Relaxed structures from a DFT study of O on C's site at the C core of the 30° Shockley partial in SiC (F-43m)

They can include metastable forms and reference structures, such as a clean host or a free molecule. Learned potentials proposed many of the starting structures, and made any amorphous part.

The defect in the dipole's cell (C287OSi288), relaxed in r2SCAN:
576
Lattice="16.4965 -15.1155 0.7512 15.6266 15.1155 -0.6638 0 0 12.3218" pbc="T T T"
C 9.608 7.226 -0.273
Si 20.341 5.353 -0.166
C 20.324 7.235 -0.17
Si 11.404 7.851 -0.189
Si 22.093 7.876 -0.227
C 11.424 9.747 -0.167
C 16.853 2.198 -0.055
Si 13.265 2.821 -0.092
Si 18.617 2.833 -0.08
C 13.22 4.708 -0.142
C 18.573 4.717 -0.123
Si 15.002 5.337 -0.121
C 14.988 7.225 -0.131
Si 16.77 7.853 -0.127
C 16.778 9.742 -0.101
Si 13.221 10.37 -0.106
Si 18.558 10.37 -0.123
C 18.594 12.258 -0.068
Si 11.612 0.3 0.042
C 13.27 12.261 -0.034
Si 15.07 12.898 -0.014
C 9.868 -0.348 0.105
Si 9.962 -2.224 0.221
Si 20.633 -2.188 0.178
C 22.52 -5.335 0.318
C 24.322 -2.761 0.334
Si 8.229 -4.745 0.372
Si 24.315 -4.683 0.388
C 8.21 -2.864 0.371
C 6.459 -5.367 0.456
Si 4.744 -2.227 0.536
Si 26.149 -2.174 0.654
C 4.872 -0.335 0.676
Si 3.118 0.309 0.744
C 31.683 -0.322 0.851
Si 29.929 0.318 0.901
C 3.255 2.203 0.914
C 26.303 -0.285 0.957
Si 5.071 2.808 0.963
Si 26.523 2.896 1.138
C 5.105 4.702 1.061
C 26.545 4.768 1.169
Si 6.907 5.312 1.186
Si 8.708 7.869 1.24
C 8.733 2.101 1.326
C 24.751 2.35 1.257
C 10.51 4.683 1.329
Si 22.994 5.394 1.287
C 22.982 7.265 1.295
Si 10.553 2.787 1.384
Si 21.271 2.848 1.401
C 15.903 4.711 1.427
C 21.235 4.733 1.365
Si 12.308 5.324 1.381
Si 17.678 5.342 1.417
C 12.3 7.218 1.365
C 17.66 7.227 1.409
Si 14.091 7.849 1.406
Si 19.435 7.856 1.381
C 14.107 9.74 1.433
C 19.435 9.742 1.405
Si 15.895 10.37 1.449
C 23.087 -0.309 1.49
Si 19.6 0.321 1.549
C 14.176 2.194 1.47
C 19.515 2.207 1.465
Si 15.949 2.825 1.472
C 15.941 12.261 1.511
Si 17.73 12.896 1.498
C 12.508 -0.326 1.605
C 17.844 -0.318 1.581
Si 8.963 0.262 1.603
Si 14.27 0.309 1.574
Si 24.727 0.53 1.592
C 14.403 -12.902 1.695
Si 16.187 -12.272 1.674
C 16.232 -10.382 1.733
Si 18.018 -9.756 1.744
C 14.447 -5.347 1.75
Si 16.221 -4.72 1.737
C 16.173 -2.834 1.685
Si 12.603 -2.21 1.697
Si 17.942 -2.203 1.682
Si 12.69 -9.736 1.78
C 12.691 -7.855 1.796
C 18.032 -7.865 1.766
Si 14.466 -7.231 1.765
Si 19.821 -7.241 1.801
C 19.812 -5.349 1.78
Si 10.886 -4.728 1.809
Si 21.598 -4.714 1.829
C 10.845 -2.847 1.767
C 21.557 -2.824 1.763
Si 23.334 -2.159 1.785
C 23.417 -7.891 1.919
Si 9.131 -7.233 1.89
C 9.115 -5.354 1.9
Si 7.348 -2.318 1.934
C 25.22 -5.333 1.965
Si 5.58 -4.756 2.018
O 7.344 -0.511 1.958
Si 27.026 -4.728 2.112
C 5.595 -2.862 2.061
C 27.066 -2.834 2.189
Si 5.744 0.277 2.234
Si 28.884 -2.216 2.264
C 2.217 -0.324 2.273
Si 0.456 0.314 2.323
C 29.03 -0.322 2.418
Si 27.297 0.324 2.506
C 5.993 2.131 2.52
C 27.378 2.225 2.646
Si 25.659 5.39 2.729
Si 7.809 2.744 2.799
Si 23.89 2.95 2.825
C 7.809 4.657 2.768
C 23.875 4.804 2.815
Si 9.604 5.314 2.843
C 9.607 7.223 2.808
C 22.163 2.226 2.941
C 13.216 4.703 2.938
Si 20.342 5.351 2.914
C 14.986 7.222 2.949
C 20.323 7.233 2.91
Si 11.402 7.851 2.892
Si 22.093 7.869 2.855
C 11.42 9.748 2.914
Si 22.223 0.333 3.04
C 11.476 2.176 2.966
C 16.855 2.198 3.023
Si 13.263 2.816 2.989
Si 18.618 2.832 2.999
C 18.573 4.717 2.956
Si 15.001 5.334 2.959
Si 16.768 7.851 2.954
C 16.777 9.74 2.98
Si 13.217 10.371 2.976
Si 18.556 10.367 2.964
C 13.261 12.263 3.048
C 18.594 12.257 3.017
C 15.186 -0.321 3.12
C 20.486 -0.31 3.117
Si 11.587 0.295 3.127
Si 16.942 0.312 3.105
Si 15.06 12.898 3.066
C 17.066 -12.906 3.202
Si 18.862 -12.279 3.213
C 13.508 -2.84 3.237
C 18.855 -2.833 3.247
Si 15.27 -2.206 3.211
C 9.789 -0.354 3.203
Si 13.529 -12.265 3.253
C 13.567 -10.376 3.303
C 18.908 -10.388 3.284
Si 20.704 -9.769 3.339
Si 15.347 -9.75 3.281
C 15.355 -7.861 3.301
Si 11.802 -7.234 3.346
Si 17.136 -7.235 3.301
C 11.784 -5.356 3.334
C 17.121 -5.348 3.286
Si 13.552 -4.723 3.289
Si 18.902 -4.721 3.303
Si 9.955 -2.232 3.314
Si 20.629 -2.195 3.263
C 10.029 -7.858 3.404
C 20.723 -7.871 3.355
Si 22.517 -7.243 3.43
C 22.522 -5.332 3.397
C 24.331 -2.751 3.41
C 6.456 -5.371 3.541
Si 8.224 -4.75 3.464
Si 24.318 -4.679 3.466
C 8.192 -2.841 3.479
Si 4.748 -2.242 3.654
Si 26.178 -2.186 3.731
C 4.909 -0.349 3.767
Si 3.122 0.306 3.832
C 31.662 -0.322 3.929
C 26.417 -0.317 4.047
Si 29.91 0.318 3.987
Si 24.772 0.528 3.956
C 3.256 2.198 3.996
Si 5.068 2.805 4.067
C 5.104 4.702 4.133
Si 26.536 2.903 4.221
C 26.55 4.771 4.248
C 24.78 2.343 4.342
Si 6.905 5.315 4.27
Si 8.708 7.87 4.321
C 8.748 2.121 4.418
C 10.516 4.689 4.411
C 21.233 4.731 4.446
Si 22.992 5.391 4.375
C 12.301 7.22 4.445
C 22.982 7.258 4.377
C 14.182 2.193 4.547
C 19.512 2.206 4.545
Si 10.551 2.792 4.474
Si 21.267 2.848 4.484
C 15.903 4.71 4.506
Si 12.31 5.327 4.463
Si 17.677 5.339 4.497
C 17.656 7.222 4.489
Si 14.091 7.848 4.486
Si 19.431 7.849 4.463
C 14.105 9.739 4.512
C 19.427 9.728 4.488
Si 15.891 10.368 4.53
C 23.196 -0.273 4.596
Si 14.285 0.308 4.639
Si 19.589 0.32 4.638
Si 15.953 2.825 4.551
C 15.931 12.259 4.588
Si 17.716 12.896 4.58
C 12.533 -0.331 4.659
C 17.837 -0.318 4.663
C 14.395 -12.902 4.775
Si 16.181 -12.271 4.754
C 16.229 -10.381 4.812
Si 18.016 -9.753 4.824
C 18.032 -7.862 4.845
Si 14.466 -7.231 4.845
C 14.447 -5.347 4.831
Si 16.22 -4.72 4.817
C 10.862 -2.863 4.832
C 16.172 -2.834 4.766
C 21.573 -2.81 4.843
Si 12.614 -2.216 4.769
Si 17.94 -2.203 4.763
Si 8.923 0.254 4.822
Si 12.693 -9.734 4.86
C 12.692 -7.854 4.877
Si 19.821 -7.238 4.881
C 19.815 -5.344 4.861
Si 10.893 -4.743 4.881
Si 21.604 -4.706 4.909
Si 23.363 -2.141 4.872
C 23.416 -7.89 4.998
Si 9.138 -7.255 4.959
C 9.131 -5.391 4.958
C 25.218 -5.332 5.045
Si 5.572 -4.769 5.11
Si 7.335 -2.303 5.121
Si 27.023 -4.728 5.198
C 5.574 -2.902 5.162
C 27.06 -2.835 5.282
C 2.19 -0.324 5.338
Si 28.876 -2.21 5.352
Si 0.441 0.316 5.392
Si 5.714 0.29 5.41
C 29.003 -0.315 5.517
Si 27.248 0.338 5.604
C 5.955 2.175 5.615
C 7.338 -0.495 5.684
C 27.376 2.232 5.732
C 7.807 4.669 5.849
Si 25.657 5.384 5.811
Si 7.798 2.755 5.879
Si 23.895 2.906 5.895
C 23.88 4.778 5.891
Si 9.604 5.32 5.923
C 9.607 7.227 5.888
Si 22.092 7.86 5.936
C 11.502 2.183 6.042
C 22.159 2.226 6.016
C 13.223 4.71 6.018
C 18.572 4.714 6.037
Si 15.004 5.337 6.039
Si 20.34 5.347 5.995
C 14.987 7.223 6.03
C 20.322 7.226 5.991
Si 11.404 7.852 5.973
Si 16.767 7.851 6.035
C 11.422 9.747 5.993
Si 18.548 10.363 6.044
Si 22.257 0.344 6.104
C 16.855 2.197 6.104
Si 13.274 2.824 6.068
Si 18.618 2.831 6.08
C 16.77 9.737 6.06
Si 13.217 10.37 6.055
C 18.566 12.248 6.098
C 13.263 12.261 6.125
Si 15.06 12.898 6.146
C 15.182 -0.32 6.203
C 20.501 -0.304 6.182
Si 11.671 0.297 6.194
Si 16.939 0.311 6.187
C 17.059 -12.904 6.279
Si 13.526 -12.265 6.337
Si 18.856 -12.275 6.296
C 13.508 -2.839 6.319
C 18.857 -2.831 6.326
Si 15.269 -2.205 6.292
Si 20.632 -2.188 6.339
C 9.977 -0.367 6.258
C 13.566 -10.375 6.385
C 18.905 -10.385 6.361
Si 20.703 -9.772 6.42
Si 15.345 -9.748 6.363
C 15.354 -7.86 6.382
C 20.722 -7.872 6.435
Si 11.8 -7.235 6.429
Si 17.136 -7.234 6.382
C 11.783 -5.356 6.418
C 17.121 -5.346 6.366
Si 13.551 -4.722 6.371
Si 18.903 -4.719 6.383
Si 9.992 -2.257 6.385
C 10.027 -7.862 6.488
Si 22.516 -7.243 6.511
C 22.52 -5.334 6.478
Si 8.257 -4.822 6.53
Si 24.315 -4.682 6.548
C 8.278 -3.002 6.523
C 24.321 -2.761 6.494
C 6.464 -5.391 6.619
Si 4.705 -2.229 6.727
Si 26.149 -2.174 6.815
C 4.734 -0.337 6.85
Si 3.044 0.317 6.922
C 31.666 -0.321 7.005
C 26.304 -0.285 7.117
Si 29.919 0.319 7.058
C 3.232 2.21 7.081
Si 5.058 2.812 7.151
C 5.098 4.709 7.223
Si 26.522 2.896 7.3
C 26.544 4.768 7.334
C 7.374 -0.509 7.434
C 24.751 2.349 7.419
Si 6.903 5.318 7.352
Si 22.994 5.388 7.449
Si 8.708 7.872 7.402
C 8.788 2.142 7.474
Si 10.569 2.808 7.544
C 10.527 4.701 7.488
C 21.235 4.728 7.527
Si 12.315 5.334 7.542
C 12.304 7.225 7.526
C 22.984 7.253 7.457
Si 19.433 7.852 7.542
C 14.186 2.197 7.63
C 19.515 2.205 7.626
Si 15.954 2.827 7.632
Si 21.271 2.846 7.563
C 15.905 4.712 7.587
Si 17.679 5.341 7.578
C 17.658 7.224 7.569
Si 14.092 7.851 7.567
C 14.104 9.741 7.594
C 19.432 9.732 7.563
Si 15.889 10.369 7.611
C 17.843 -0.318 7.744
C 23.087 -0.309 7.652
Si 9.012 0.261 7.722
Si 14.291 0.31 7.734
Si 19.599 0.32 7.711
C 15.925 12.258 7.672
Si 17.708 12.897 7.662
Si 16.18 -12.27 7.835
C 16.172 -2.833 7.848
Si 17.942 -2.203 7.844
C 12.548 -0.326 7.761
Si 24.727 0.53 7.754
C 14.397 -12.901 7.855
C 16.229 -10.38 7.893
Si 18.015 -9.753 7.905
Si 12.689 -9.735 7.942
C 18.031 -7.863 7.926
Si 14.464 -7.23 7.927
C 14.446 -5.346 7.913
C 19.811 -5.347 7.941
Si 16.22 -4.719 7.899
C 10.871 -2.862 7.926
C 21.557 -2.823 7.924
Si 12.618 -2.211 7.857
Si 23.334 -2.159 7.946
C 12.69 -7.855 7.96
Si 19.819 -7.24 7.962
Si 10.893 -4.741 7.97
Si 21.598 -4.713 7.99
Si 7.371 -2.311 8.014
C 23.415 -7.886 8.079
Si 9.14 -7.258 8.053
C 9.136 -5.402 8.058
C 25.22 -5.331 8.125
Si 5.578 -4.758 8.176
C 5.591 -2.888 8.21
Si 27.026 -4.727 8.274
Si 5.807 0.253 8.334
C 27.065 -2.833 8.351
Si 28.883 -2.216 8.427
C 2.153 -0.324 8.434
Si 0.423 0.318 8.485
C 29.029 -0.321 8.581
Si 27.296 0.325 8.669
C 5.992 2.147 8.675
C 27.377 2.226 8.809
Si 7.821 2.744 8.941
C 7.814 4.666 8.923
Si 25.659 5.391 8.898
Si 23.89 2.951 8.988
C 23.876 4.803 8.979
Si 9.608 5.322 9
C 9.609 7.229 8.968
Si 22.094 7.87 9.013
C 11.495 2.188 9.122
C 22.163 2.226 9.103
Si 13.271 2.823 9.148
C 13.224 4.71 9.098
C 18.574 4.716 9.117
Si 15.004 5.338 9.12
Si 20.342 5.351 9.075
C 14.989 7.225 9.11
C 20.324 7.231 9.07
Si 11.404 7.855 9.053
Si 16.769 7.853 9.114
C 16.776 9.74 9.139
C 11.421 9.752 9.075
Si 13.217 10.372 9.138
Si 18.555 10.369 9.119
Si 22.223 0.333 9.202
C 16.855 2.198 9.185
Si 18.618 2.832 9.161
C 13.26 12.264 9.211
C 18.588 12.255 9.168
Si 15.059 12.899 9.231
C 9.871 -0.345 9.316
C 15.186 -0.319 9.291
C 20.486 -0.309 9.279
Si 11.614 0.301 9.268
Si 16.942 0.312 9.271
C 17.051 -12.902 9.363
Si 13.528 -12.265 9.416
Si 18.849 -12.271 9.377
C 18.902 -10.381 9.445
Si 15.346 -9.749 9.444
C 17.121 -5.347 9.448
C 13.509 -2.837 9.406
C 18.854 -2.832 9.409
Si 15.27 -2.204 9.377
Si 20.629 -2.194 9.425
C 13.566 -10.375 9.466
Si 20.701 -9.765 9.502
C 15.354 -7.86 9.463
C 20.721 -7.867 9.516
Si 11.801 -7.231 9.513
Si 17.136 -7.234 9.463
C 11.783 -5.353 9.505
Si 13.551 -4.72 9.455
Si 18.902 -4.72 9.465
Si 9.959 -2.225 9.451
C 10.029 -7.857 9.579
Si 22.517 -7.241 9.592
C 22.522 -5.331 9.559
Si 8.236 -4.755 9.595
Si 24.318 -4.678 9.628
C 8.225 -2.891 9.571
C 24.331 -2.75 9.572
C 6.462 -5.376 9.694
Si 4.744 -2.223 9.785
Si 26.179 -2.185 9.893
C 4.827 -0.337 9.87
Si 3.099 0.31 9.962
C 31.658 -0.322 10.102
Si 24.773 0.529 10.12
C 3.246 2.205 10.149
C 26.419 -0.317 10.211
Si 29.908 0.318 10.155
Si 5.07 2.801 10.208
C 5.103 4.704 10.293
Si 26.537 2.904 10.385
C 26.55 4.774 10.415
Si 6.906 5.312 10.425
C 24.78 2.344 10.505
Si 22.992 5.398 10.537
C 22.981 7.266 10.54
Si 8.708 7.871 10.481
C 8.782 2.155 10.555
Si 10.559 2.808 10.623
Si 21.267 2.85 10.646
C 10.526 4.702 10.568
C 21.234 4.734 10.608
Si 12.314 5.334 10.621
C 12.306 7.225 10.606
C 17.659 7.225 10.65
Si 14.094 7.852 10.646
Si 19.433 7.855 10.621
C 19.432 9.734 10.643
C 14.179 2.195 10.712
C 19.512 2.207 10.707
Si 15.951 2.825 10.713
C 15.904 4.711 10.668
Si 17.678 5.341 10.658
C 14.109 9.742 10.674
Si 15.896 10.371 10.689
Si 17.73 12.897 10.734
C 12.513 -0.324 10.836
C 17.836 -0.318 10.828
C 23.196 -0.272 10.757
Si 8.923 0.274 10.822
Si 14.272 0.31 10.81
Si 19.588 0.321 10.801
C 15.94 12.261 10.75
C 14.393 -12.902 10.938
Si 16.179 -12.271 10.918
C 16.171 -2.834 10.93
Si 12.603 -2.208 10.935
Si 17.94 -2.203 10.926
C 16.229 -10.38 10.975
Si 18.016 -9.752 10.987
Si 12.693 -9.732 11.024
C 12.692 -7.852 11.042
C 18.032 -7.862 11.008
Si 14.466 -7.229 11.009
Si 19.822 -7.237 11.043
C 14.446 -5.346 10.995
C 19.816 -5.343 11.023
Si 10.885 -4.725 11.047
Si 16.22 -4.719 10.98
C 10.847 -2.846 11
C 21.574 -2.81 11.004
Si 23.363 -2.14 11.034
C 7.345 -0.46 11.035
Si 9.131 -7.231 11.131
C 9.117 -5.355 11.134
Si 21.605 -4.706 11.07
Si 7.341 -2.235 11.128
C 23.417 -7.89 11.159
C 25.219 -5.332 11.206
Si 5.576 -4.751 11.253
C 5.586 -2.887 11.293
Si 27.024 -4.728 11.359
C 27.061 -2.835 11.445
Si 5.798 0.277 11.432
Si 28.877 -2.21 11.515
C 2.215 -0.323 11.506
Si 0.458 0.315 11.561
C 29.005 -0.315 11.685
Si 27.25 0.337 11.768
C 5.968 2.17 11.755
C 27.377 2.231 11.895
Si 7.795 2.74 12.004
C 7.81 4.661 12.007
Si 25.655 5.393 11.974
Si 23.895 2.91 12.056
C 23.88 4.783 12.053
Si 9.603 5.317 12.078
C 11.487 2.183 12.205
C 22.16 2.228 12.178
C 20.503 -0.303 12.343
Si 22.257 0.345 12.265
C 17.064 -12.905 12.442
C 15.172 -0.319 12.369
Si 16.934 0.312 12.351
Si 13.528 -12.266 12.5
Si 18.862 -12.279 12.45
C 13.568 -10.376 12.547
C 18.908 -10.387 12.524
Si 15.347 -9.749 12.525
C 15.356 -7.861 12.544
Si 17.137 -7.235 12.544
C 17.123 -5.347 12.528
Si 13.547 -4.719 12.533
Si 18.904 -4.719 12.544
C 13.5 -2.835 12.484
C 18.858 -2.831 12.487
Si 15.264 -2.205 12.455
Si 20.706 -9.774 12.578
C 20.723 -7.873 12.597
Si 11.798 -7.228 12.591
C 11.777 -5.347 12.581
C 10.023 -7.847 12.654
Si 22.517 -7.245 12.671
